Calculated properties

When Te at the Sb position in ordered AlAs0.6Sb0.4 [C2, monoclinic] (1 in 6) is calculated with PET-OMAD-S (machine-learned potential), the ΔE_sub is -0.41 eV. When a Ta substitutional in hcp hafnium metal (1 in 36) is calculated with SCAN (remark: doubtful: it includes the strain energy of another functional's geometry), the ΔE_sub is 0.65 eV. When Sb substituting for N in h-ScN [P63/mmc] (1 in 16) is calculated with r2SCAN+D3(BJ), the ΔE_sub is 8.01 eV. We ran DFT-LDA on Al substituting for Ge (next to 6 Co and 3 Ti) in Ti3Co3Ge2Si [P3] (1 in 6) (remark: doubtful: it includes the strain energy of another functional's geometry) and found that its ΔE_sub is 0.52 eV. When P at the C position in Nb4WCN4 [P3m1, trigonal] (1 in 4) is calculated with DFT (PBEsol), the ΔE_sub is 0.73 eV. We ran PBE+D3(BJ) on N at the S position (next to 2 Hf and 1 Ti) in HfTiS2Se2 [Pm, monoclinic] (1 in 8) and found that its ΔE_sub is 0.95 eV. We ran DFT (PBE) on Si substituting for As in CaNi2As2 [I4/mmm] (1 in 10) and found that its ΔE_sub is -0.10 eV. We ran DFT (PBE) on Ta at the Ti position (site 1 of 3) in TiSiC2 [P3m1, trigonal] (1 in 9) (remark: doubtful: it includes the strain energy of another functional's geometry) and found that its ΔE_sub is 0.35 eV. When Ga substituting for Sn in TiSnO4 [I-4m2] (1 in 5) is calculated with MACE-MPA-0+D3(BJ) (machine-learned potential), the ΔE_sub is 0.61 eV. When Zr substituting for Hf in BaHfAl4 [F-43m] (1 in 4) is calculated with r2SCAN meta-GGA (remark: doubtful: it includes the strain energy of another functional's geometry), the ΔE_sub is -0.60 eV. We ran r2SCAN meta-GGA on As at the Ge position in ordered Si0.5Ge0.5 [R-3m, rhombohedral] (under -1% of biaxial strain in the (0001) plane ({111} on the underlying cubic axes), 1 in 14) (remark: doubtful: it includes the strain energy of another functional's geometry) and found that its ΔE_sub is 0.52 eV. When B at the Si position (site 1 of 2) in HfZrSi2O8 [I-4m2, tetragonal] (1 in 6) is calculated with DFT (PBEsol) (remark: doubtful), the ΔE_sub is 3.82 eV. We ran vdW-DF-cx on Cd substituting for Zn in cubic perovskite KZnF3 [Pm-3m] (1 in 8) (remark: doubtful: it includes the strain energy of another functional's geometry) and found that its ΔE_sub is 1.15 eV. When Sb substituting for Co in Cu2CoSnS4 [I-42m] (1 in 4) is calculated with r2SCAN meta-GGA, the ΔE_sub is 2.60 eV. We ran r2SCAN meta-GGA on Bi at the Se position (next to 3 Mo) in TaMoS2Se2 [P3m1, trigonal] (1 in 8) (remark: doubtful: it includes the strain energy of another functional's geometry) and found that its ΔE_sub is 2.21 eV. When In at the Ge position (site 3 of 4) in Ge2SiN4 [Pm, monoclinic] (1 in 12) is calculated with PBEsol+D3 (remark: doubtful: it includes the strain energy of another functional's geometry), the ΔE_sub is 2.60 eV. When Cs at the K position in perovskite potassium magnesium trifluoride [Pm-3m, cubic] (1 in 7) is calculated with PBE+D3(BJ) (remark: doubtful: it includes the strain energy of another functional's geometry), the ΔE_sub is 0.62 eV. We ran PET-OMat-S (machine-learned potential) on Zr at the Y position in YRu2Si2 (yttrium ruthenium silicide) [I4/mmm, tetragonal] (1 in 5) and found that its ΔE_sub is 0.75 eV. We ran PBE+D3(BJ) on Ga at the Pb position in TiPb2S6 (titanium lead sulfide) [P-3m1, trigonal] (1 in 8) and found that its ΔE_sub is -0.84 eV. We ran DFT (PBEsol) on Zn at the Au position in β-Ti3Au [Pm-3n, cubic] (1 in 8) and found that its ΔE_sub is 1.06 eV. We ran DFT (PBE) on C at the P position (site 2 of 3) in a sheet of silicon monophosphide (1 in 18) and found that its ΔE_sub is 1.68 eV. When P at the S position in ordered MgS0.5Se0.5 [C2/m, monoclinic] (under -2.4% of biaxial strain in the (11-20) plane ({110} on the underlying cubic axes), 1 in 9) is calculated with DFT-LDA (remark: doubtful), the ΔE_sub is 3.19 eV. We ran DFT (PBE) on Cl at the Se position (site 4 of 5) in W3MoS3Se5 [P3m1, trigonal] (1 in 15) (remark: doubtful: it includes the strain energy of another functional's geometry) and found that its ΔE_sub is 1.22 eV. When Ta at the Nb position in Hf5NbC6 (hafnium niobium carbide) [P-3m1, trigonal] (1 in 4) is calculated with r2SCAN meta-GGA, the ΔE_sub is -0.20 eV.